Relaxed structures from a DFT study of Ga on P's site at the In core of the 30° Shockley partial in InP (F-43m)

They can include metastable forms and reference structures, such as a clean host or a free molecule. Learned potentials proposed many of the starting structures, and made any amorphous part.

The defect in the dipole's cell (GaIn288P287, charge -1), relaxed in r2SCAN:
576
Lattice="22.3452 -20.4671 0.9988 21.172 20.4671 -0.9253 0 0 16.707" pbc="T T T"
P 13.006 9.778 -0.391
In 29.905 10.654 -0.355
In 27.541 7.241 -0.256
P 27.509 9.795 -0.261
In 15.431 10.628 -0.267
P 17.895 6.389 -0.213
P 25.141 6.382 -0.185
In 20.313 7.23 -0.178
P 20.282 9.786 -0.201
In 22.695 10.633 -0.2
P 15.462 13.19 -0.247
P 22.696 13.19 -0.167
In 17.884 14.041 -0.174
In 25.101 14.043 -0.205
P 22.815 2.972 -0.088
In 17.971 3.837 -0.138
In 25.219 3.826 -0.113
P 17.962 16.601 -0.089
P 25.128 16.597 -0.123
In 20.384 17.47 -0.067
In 15.862 0.441 0.047
P 13.523 -0.479 0.144
P 20.547 -0.426 0.059
P 27.984 -0.387 0.113
In 22.954 0.418 0.055
In 30.451 0.555 0.138
P 18.306 -3.824 0.212
P 25.626 -3.809 0.232
In 20.715 -2.977 0.185
In 13.552 -3.032 0.294
In 28.062 -2.952 0.304
P 30.53 -7.235 0.416
P 32.97 -3.784 0.417
In 11.178 -6.56 0.475
In 32.956 -6.349 0.504
P 11.227 -4.046 0.49
P 8.737 -7.273 0.61
In 6.346 -3.003 0.731
In 35.4 -2.973 0.811
P 6.39 -0.441 0.869
In 4.056 0.472 0.985
P 35.762 -0.419 1.13
P 42.962 -0.438 1.086
In 40.571 0.431 1.144
P 4.401 3.005 1.235
In 6.857 3.831 1.303
P 6.918 6.387 1.422
In 36.006 3.958 1.45
P 35.996 6.494 1.526
P 9.972 -0.635 1.634
P 33.588 3.263 1.644
In 9.359 7.199 1.626
In 33.608 0.757 1.677
P 11.892 2.919 1.723
In 31.133 7.313 1.687
P 31.129 9.855 1.72
In 11.796 10.654 1.681
P 14.245 6.376 1.777
P 28.749 6.426 1.833
P 16.651 9.786 1.834
In 26.306 10.639 1.837
In 14.304 3.82 1.857
In 28.803 3.871 1.898
P 21.524 6.38 1.917
In 16.667 7.227 1.865
In 23.934 7.228 1.904
P 23.902 9.785 1.886
In 19.07 10.633 1.886
P 19.088 13.193 1.917
P 26.302 13.194 1.869
In 21.503 14.046 1.931
P 19.187 2.977 1.972
P 26.421 2.976 1.979
In 21.599 3.824 1.989
P 21.564 16.605 2.018
In 23.974 17.473 1.992
P 24.193 -0.433 2.135
In 12.244 0.41 2.147
In 26.601 0.418 2.105
In 21.94 -16.614 2.229
P 16.954 -0.426 2.196
In 19.355 0.428 2.153
P 19.532 -17.477 2.264
P 22.005 -14.057 2.322
In 24.421 -13.207 2.335
In 22.007 -6.381 2.346
P 21.945 -3.827 2.277
In 17.109 -2.978 2.305
In 24.362 -2.985 2.294
In 17.229 -13.159 2.373
P 17.215 -10.612 2.412
P 24.444 -10.649 2.373
In 19.624 -9.776 2.368
In 26.866 -9.805 2.425
P 19.594 -7.223 2.357
P 26.861 -7.249 2.403
In 14.757 -6.398 2.442
P 14.714 -3.844 2.407
P 29.301 -3.84 2.404
In 29.284 -6.389 2.486
In 9.963 -3.098 2.475
In 31.777 -2.977 2.543
Ga 31.524 -0.437 2.471
P 31.725 -10.695 2.576
In 12.376 -9.806 2.551
P 12.359 -7.259 2.6
P 34.159 -7.243 2.629
In 7.532 -6.43 2.709
In 36.586 -6.406 2.827
P 7.559 -3.88 2.771
In 7.823 0.429 2.802
P 36.644 -3.842 2.899
In 39.089 -3.013 2.998
P 2.969 -0.435 3.093
In 0.58 0.438 3.148
P 39.337 -0.456 3.201
In 36.958 0.411 3.273
P 8.133 2.928 3.375
P 37.108 2.98 3.515
In 34.769 7.276 3.636
P 10.584 6.303 3.737
In 10.593 3.72 3.753
In 32.316 3.99 3.767
P 32.339 6.518 3.767
In 13.002 7.202 3.849
P 13.006 9.774 3.792
In 29.922 10.667 3.825
In 27.543 7.26 3.928
P 27.518 9.813 3.919
In 15.426 10.636 3.912
P 15.45 13.203 3.929
P 15.53 2.968 3.983
P 29.955 3.059 4.018
In 17.956 3.817 4.045
P 17.888 6.374 3.965
P 25.147 6.385 3.992
In 20.307 7.223 4
P 20.285 9.782 3.975
In 22.698 10.636 3.978
P 22.713 13.196 4.008
In 17.874 14.044 4.005
In 25.121 14.058 3.973
P 22.814 2.972 4.086
In 25.214 3.826 4.06
P 17.935 16.604 4.094
P 25.189 16.618 4.052
In 20.357 17.464 4.111
P 20.59 -0.435 4.227
In 15.665 0.423 4.246
In 22.987 0.42 4.216
P 23.125 -17.473 4.319
In 25.547 -16.613 4.331
P 27.636 -0.462 4.281
In 29.956 0.489 4.253
In 18.334 -16.618 4.365
P 25.622 -14.057 4.429
In 20.799 -13.203 4.417
P 23.208 -7.241 4.444
In 18.382 -6.392 4.449
P 18.325 -3.838 4.386
P 25.576 -3.845 4.402
In 20.728 -2.987 4.359
In 28.008 -3.002 4.438
P 13.225 -0.436 4.371
P 18.39 -14.058 4.452
In 28.049 -13.216 4.503
P 28.083 -10.657 4.526
P 20.813 -10.645 4.456
In 16.002 -9.795 4.514
In 23.228 -9.797 4.458
P 15.978 -7.244 4.513
In 25.629 -6.4 4.476
In 13.48 -2.984 4.474
P 13.6 -10.649 4.605
In 30.512 -9.816 4.646
P 30.523 -7.25 4.595
In 11.114 -6.353 4.663
In 32.96 -6.408 4.728
P 33.009 -3.859 4.665
P 11.061 -3.763 4.685
P 8.732 -7.248 4.79
In 6.433 -2.996 4.902
In 33.287 0.545 4.941
In 35.429 -3.001 5.001
P 6.734 -0.438 4.995
In 4.29 0.429 5.128
P 35.631 -0.439 5.295
P 42.857 -0.441 5.27
In 40.463 0.427 5.337
P 4.441 2.983 5.402
In 6.882 3.814 5.46
In 35.902 3.865 5.606
P 6.929 6.375 5.587
P 35.952 6.418 5.707
P 33.519 2.999 5.75
In 9.363 7.196 5.797
P 11.845 2.883 5.931
In 31.136 7.296 5.886
P 31.128 9.84 5.9
In 11.801 10.634 5.874
In 14.277 3.789 6.048
P 14.233 6.353 5.96
P 28.736 6.446 6.027
In 16.657 7.215 6.04
P 16.648 9.778 6.005
In 26.303 10.633 6.018
P 19.193 2.974 6.146
In 28.763 3.897 6.089
P 21.526 6.376 6.094
In 23.935 7.224 6.082
P 23.899 9.78 6.063
In 19.069 10.628 6.06
P 19.091 13.188 6.086
P 26.296 13.186 6.054
In 21.505 14.047 6.101
In 23.979 17.482 6.147
P 26.393 2.976 6.169
In 21.604 3.82 6.168
P 21.57 16.606 6.179
P 16.973 -0.438 6.293
P 31.338 -0.428 6.292
In 19.369 0.424 6.289
P 19.504 -17.483 6.448
In 21.916 -16.615 6.411
P 24.114 -0.45 6.353
In 26.494 0.42 6.358
P 21.993 -14.058 6.501
In 24.409 -13.201 6.515
P 24.439 -10.646 6.55
In 19.603 -9.798 6.55
P 19.578 -7.243 6.543
In 21.991 -6.398 6.528
P 14.713 -3.857 6.534
P 21.926 -3.843 6.464
In 17.106 -2.989 6.461
In 24.341 -2.999 6.473
In 17.186 -13.203 6.55
P 17.193 -10.647 6.597
In 26.863 -9.804 6.605
P 26.857 -7.246 6.578
In 14.759 -6.41 6.6
P 29.239 -3.84 6.57
In 31.66 -2.949 6.625
In 12.106 0.399 6.568
In 12.373 -9.82 6.688
P 12.36 -7.273 6.689
In 29.283 -6.398 6.661
P 31.727 -10.7 6.753
P 34.174 -7.27 6.837
In 7.526 -6.446 6.9
In 9.929 -3.096 6.913
In 36.589 -6.399 7.017
P 7.53 -3.9 6.992
P 36.638 -3.832 7.112
In 39.073 -2.989 7.186
P 2.991 -0.423 7.177
In 7.685 0.449 7.226
In 0.593 0.437 7.254
P 39.198 -0.424 7.389
In 36.771 0.458 7.468
P 8.091 2.966 7.577
P 9.934 -0.627 7.744
P 37.052 3.003 7.698
In 34.748 7.269 7.811
In 10.564 3.739 7.947
In 32.346 3.837 7.885
P 10.575 6.317 7.918
P 32.352 6.407 7.924
In 13 7.2 8.031
P 13.013 9.769 7.979
In 29.908 10.644 8.002
P 17.897 6.385 8.14
In 27.532 7.249 8.126
P 27.505 9.8 8.105
In 15.434 10.632 8.086
P 15.465 13.197 8.104
In 25.1 14.043 8.149
P 15.562 2.969 8.158
P 29.97 2.997 8.15
In 17.974 3.832 8.219
P 25.136 6.381 8.178
In 20.314 7.226 8.177
P 20.283 9.783 8.152
In 22.695 10.631 8.155
P 22.697 13.188 8.185
In 17.886 14.048 8.174
P 25.128 16.597 8.229
In 30.15 0.45 8.34
P 22.805 2.967 8.276
In 25.206 3.824 8.258
P 17.959 16.608 8.253
In 20.381 17.476 8.28
P 20.526 -0.436 8.424
P 27.761 -0.442 8.414
In 15.868 0.437 8.404
In 22.926 0.413 8.43
P 23.131 -17.475 8.481
In 18.293 -16.625 8.54
In 25.555 -16.614 8.488
In 20.705 -2.988 8.54
P 13.527 -0.481 8.5
P 18.375 -14.065 8.629
P 25.627 -14.058 8.594
In 20.785 -13.209 8.594
P 20.81 -10.651 8.633
In 23.225 -9.801 8.637
P 23.21 -7.245 8.621
In 18.362 -6.393 8.629
P 18.297 -3.837 8.566
P 25.569 -3.844 8.58
In 13.553 -3.035 8.648
In 27.989 -2.989 8.628
In 28.057 -13.224 8.67
P 28.088 -10.66 8.699
In 15.979 -9.8 8.691
P 15.953 -7.244 8.693
In 25.63 -6.4 8.654
P 13.569 -10.64 8.781
In 30.516 -9.81 8.821
P 30.524 -7.239 8.77
In 11.177 -6.564 8.83
P 11.228 -4.049 8.845
P 32.963 -3.759 8.773
In 32.945 -6.338 8.872
P 8.738 -7.282 8.966
In 6.346 -3.001 9.085
In 35.401 -2.936 9.194
P 6.392 -0.44 9.219
In 4.059 0.473 9.33
P 42.915 -0.429 9.415
In 40.505 0.426 9.449
P 35.581 -0.393 9.57
P 4.405 3.006 9.586
In 6.86 3.833 9.656
In 35.902 3.883 9.826
P 6.921 6.39 9.776
P 35.96 6.435 9.883
P 9.973 -0.636 9.99
P 33.502 3.11 10.004
In 9.361 7.203 9.981
In 31.15 7.264 10.025
In 11.795 10.666 10.04
P 11.894 2.918 10.078
P 14.249 6.37 10.134
P 31.133 9.816 10.065
In 14.306 3.815 10.212
P 28.759 6.392 10.19
In 16.669 7.226 10.217
P 16.655 9.785 10.184
P 23.899 9.785 10.243
In 19.072 10.635 10.237
In 26.302 10.645 10.198
P 26.3 13.198 10.226
P 19.188 2.974 10.332
P 26.428 2.968 10.344
In 28.824 3.831 10.273
P 21.523 6.378 10.276
In 23.932 7.227 10.268
P 19.091 13.194 10.264
In 21.503 14.05 10.281
In 23.974 17.476 10.341
P 31.246 -0.461 10.441
In 21.6 3.822 10.356
P 21.564 16.608 10.362
P 24.177 -0.442 10.511
In 12.245 0.408 10.501
In 19.358 0.425 10.524
In 26.578 0.413 10.503
P 19.505 -17.483 10.606
In 21.917 -16.619 10.574
P 21.931 -3.837 10.634
P 16.956 -0.429 10.557
P 21.996 -14.062 10.672
In 17.191 -13.193 10.729
In 24.414 -13.211 10.687
P 24.441 -10.652 10.726
In 19.607 -9.793 10.723
P 19.583 -7.238 10.712
In 21.996 -6.392 10.702
P 29.229 -3.844 10.748
In 17.109 -2.982 10.661
In 24.345 -2.994 10.654
In 33.5 0.654 10.696
P 17.198 -10.639 10.767
In 26.863 -9.808 10.778
P 26.854 -7.25 10.755
In 14.754 -6.406 10.796
In 29.277 -6.4 10.838
P 14.714 -3.85 10.762
In 9.963 -3.099 10.829
In 31.65 -2.963 10.801
P 31.727 -10.689 10.931
In 12.373 -9.822 10.902
P 12.357 -7.271 10.952
P 34.162 -7.225 10.985
In 7.531 -6.43 11.06
P 7.558 -3.88 11.124
In 36.595 -6.401 11.182
In 7.821 0.431 11.154
P 36.657 -3.84 11.258
In 39.101 -3.008 11.35
P 2.963 -0.432 11.432
P 39.362 -0.456 11.546
In 0.573 0.441 11.47
In 36.973 0.383 11.622
P 8.133 2.929 11.728
P 37.09 2.966 11.874
In 34.771 7.275 11.991
In 10.593 3.721 12.105
In 32.377 3.982 12.134
P 10.584 6.305 12.09
P 32.345 6.513 12.127
P 13.01 9.774 12.14
In 13.002 7.203 12.2
In 29.924 10.66 12.162
P 15.53 2.966 12.339
P 30.038 2.97 12.346
P 17.887 6.375 12.319
P 25.154 6.379 12.349
In 27.554 7.248 12.278
P 20.283 9.786 12.329
P 27.521 9.804 12.269
In 15.431 10.632 12.262
In 22.695 10.641 12.332
P 15.458 13.196 12.278
In 25.117 14.064 12.327
In 17.954 3.818 12.4
In 25.231 3.819 12.431
In 20.304 7.227 12.355
P 22.71 13.201 12.361
In 17.881 14.04 12.355
P 17.948 16.598 12.441
P 25.185 16.624 12.404
P 22.827 2.971 12.45
In 20.366 17.465 12.461
P 20.611 -0.43 12.597
P 27.75 -0.449 12.627
In 15.662 0.422 12.602
In 23.015 0.42 12.608
In 30.14 0.39 12.581
P 23.122 -17.47 12.658
In 18.309 -16.622 12.708
In 25.545 -16.609 12.677
P 18.329 -3.836 12.743
In 20.733 -2.983 12.721
P 13.223 -0.438 12.725
P 18.386 -14.06 12.802
P 25.626 -14.052 12.779
In 20.795 -13.203 12.767
P 20.813 -10.644 12.808
In 23.229 -9.795 12.811
P 23.212 -7.238 12.797
In 18.384 -6.389 12.804
In 25.633 -6.397 12.834
P 25.573 -3.841 12.761
In 13.48 -2.986 12.827
In 27.996 -2.994 12.819
In 28.053 -13.207 12.855
P 28.091 -10.644 12.878
In 16.003 -9.794 12.867
P 15.98 -7.243 12.867
P 30.535 -7.222 12.945
P 32.988 -3.726 12.946
P 13.603 -10.65 12.959
In 30.521 -9.795 12.999
In 11.114 -6.355 13.013
In 32.955 -6.313 13.045
P 11.06 -3.766 13.037
P 8.732 -7.254 13.136
In 6.43 -2.994 13.254
P 6.727 -0.435 13.346
In 35.461 -2.971 13.36
In 4.281 0.433 13.475
In 33.601 0.648 13.505
P 42.901 -0.443 13.61
In 40.522 0.437 13.66
P 35.868 -0.463 13.769
P 4.437 2.986 13.751
In 6.88 3.817 13.811
P 6.93 6.378 13.938
In 35.956 3.912 13.982
P 35.984 6.459 14.065
In 9.363 7.202 14.147
P 33.573 3.119 14.197
In 31.135 7.323 14.224
P 31.128 9.862 14.247
In 11.798 10.658 14.205
P 11.843 2.883 14.283
P 14.232 6.354 14.312
In 14.274 3.79 14.4
In 28.828 3.852 14.409
P 21.526 6.381 14.446
P 28.758 6.412 14.359
In 16.656 7.216 14.394
In 23.936 7.227 14.431
P 16.648 9.777 14.359
P 23.9 9.784 14.414
In 19.067 10.629 14.415
In 26.305 10.634 14.365
P 19.091 13.189 14.442
P 26.296 13.187 14.404
P 19.194 2.978 14.5
P 26.442 2.969 14.525
In 21.605 3.826 14.521
In 21.504 14.048 14.456
P 21.569 16.608 14.534
In 23.979 17.484 14.503
P 16.975 -0.434 14.648
In 19.37 0.428 14.645
P 24.225 -0.426 14.72
P 31.513 -0.345 14.654
P 19.518 -17.472 14.782
In 21.926 -16.607 14.754
P 22.003 -14.05 14.848
P 21.949 -3.825 14.822
In 17.109 -2.984 14.816
In 24.367 -2.981 14.844
In 26.646 0.417 14.751
In 17.214 -13.176 14.904
In 24.418 -13.191 14.865
P 24.45 -10.634 14.901
In 19.619 -9.781 14.903
P 19.593 -7.226 14.897
P 26.875 -7.227 14.932
In 22.007 -6.381 14.884
P 14.715 -3.851 14.888
P 29.278 -3.805 14.926
In 12.102 0.399 14.919
P 17.21 -10.624 14.951
In 12.377 -9.81 15.037
In 26.874 -9.788 14.959
P 12.362 -7.264 15.041
In 14.763 -6.404 14.952
In 29.302 -6.368 15.017
In 31.7 -2.887 14.988
P 31.728 -10.691 15.103
P 34.167 -7.239 15.147
In 7.527 -6.447 15.247
P 7.528 -3.9 15.343
In 9.928 -3.096 15.265
In 36.596 -6.412 15.366
P 36.66 -3.853 15.455
In 39.096 -3.003 15.537
P 2.999 -0.421 15.533
In 0.604 0.441 15.612
In 7.678 0.449 15.579
P 39.387 -0.453 15.757
In 37.031 0.469 15.83
P 8.086 2.966 15.929
P 9.93 -0.626 16.094
P 37.13 3.023 16.05
In 34.777 7.318 16.161
In 10.56 3.74 16.299
In 32.369 3.993 16.262
P 10.573 6.318 16.269
P 32.361 6.528 16.292
In 12.996 7.207 16.377
P 15.559 2.973 16.51
P 30.027 3.063 16.514
P 23.133 -17.47 16.831
In 25.557 -16.612 16.84
In 18.356 -16.6 16.893
P 25.629 -14.055 16.946
In 20.813 -13.19 16.947
P 18.407 -14.041 16.981
In 28.059 -13.222 17.022
P 20.83 -10.632 16.986
In 15.996 -9.775 17.043
In 23.244 -9.781 16.989
P 15.964 -7.222 17.046
P 23.235 -7.222 16.974
In 18.373 -6.378 16.981
In 25.657 -6.37 17.011
P 28.09 -10.657 17.052
P 13.583 -10.599 17.135
In 30.517 -9.806 17.173
